Computed values

We ran B3LYP-D4/C-PCM with no outer waters on [Au(HSO4)(H2O)] in water (linear, singlet, ligand bound by 1 sulfuryl O, protonated at sulfuryl O; ligand, in any protonation state: sulfate) and found that its bond length from Au to the ligand's sulfuryl O is 2.048 Å and its bond length from Au to water is 2.074 Å.